Sc4RuTe (space group P21/m) by DFT-r2SCAN => colour parameter L* 73, CIELAB a* (+ red, − green) 3, CIELAB b* 0.00, CIELAB chroma C* 3
intermetallic Sc₃Ru₂Ir (space group P3̄m1) by DFT-r2SCAN => colour parameter L* 71, CIELAB a* (+ red, − green) -4, CIELAB b* 3, CIELAB chroma C* 5
PdCu2Ga3 (space group Pmc21) by DFT-r2SCAN => colour parameter L* 83, CIELAB a* (+ red, − green) 1, CIELAB b* 0.00, CIELAB chroma C* 1
Nb₅B₂As (space group I4/mcm) by DFT-r2SCAN => colour parameter L* 77, CIELAB a* (+ red, − green) 0.00, CIELAB b* 3, CIELAB chroma C* 3
ordered SrZn₂Sn₀.₅Ge₁.₅ (space group P4̄m2) by DFT-r2SCAN => colour parameter L* 76, CIELAB a* (+ red, − green) -1, CIELAB b* -5, CIELAB chroma C* 5
Nb3WB4 (space group Pm) by DFT-r2SCAN => colour parameter L* 77, CIELAB a* (+ red, − green) 0.00, CIELAB b* 2, CIELAB chroma C* 2
intermetallic Ba₂AuAl₇ (space group P4̄m2) by DFT-r2SCAN => colour parameter L* 82, CIELAB a* (+ red, − green) -1, CIELAB b* 0.00, CIELAB chroma C* 1
intermetallic Ca₂Pd₅Bi (space group I4mm) by DFT-r2SCAN => colour parameter L* 78, CIELAB a* (+ red, − green) -1, CIELAB b* 3, CIELAB chroma C* 4
Zr₅BSb₃ (space group P6₃/mcm) by DFT-r2SCAN => colour parameter L* 76, CIELAB a* (+ red, − green) 0.00, CIELAB b* 3, CIELAB chroma C* 3
intermetallic SrPtBi₂ (space group Cmcm) by r²SCAN+rVV10 => colour parameter L* 73, CIELAB a* (+ red, − green) 2, CIELAB b* 4, CIELAB chroma C* 4
dhcp iron monohydride (space group P6₃/mmc) by DFT-r2SCAN => colour parameter L* 76, CIELAB a* (+ red, − green) 1, CIELAB b* -2, CIELAB chroma C* 2
intermetallic Sc₂HfZn₂ (space group Cmcm) by DFT-r2SCAN => colour parameter L* 77, CIELAB a* (+ red, − green) 0.00, CIELAB b* 0.00, CIELAB chroma C* 0.00
intermetallic Ca₃Pt₄Ga₇ (space group C2/m) by DFT-r2SCAN => colour parameter L* 84, CIELAB a* (+ red, − green) -1, CIELAB b* 5, CIELAB chroma C* 5
intermetallic Cu₂AuGa (space group P4/mmm) by DFT-r2SCAN => colour parameter L* 86, CIELAB a* (+ red, − green) -2, CIELAB b* 10, CIELAB chroma C* 10
LaSc2Au3 (space group P4/mmm) by DFT-r2SCAN => colour parameter L* 76, CIELAB a* (+ red, − green) -7, CIELAB b* 10, CIELAB chroma C* 12
yttrium silicide Y₄Si₃ (space group I4̄3d) by DFT-r2SCAN => colour parameter L* 74, CIELAB a* (+ red, − green) 0.00, CIELAB b* 9, CIELAB chroma C* 9